We ran SevenNet-0 (machine-learned potential) on HfZr3O8 (P-42m) and found that its volume is 11.6 Å³ per atom.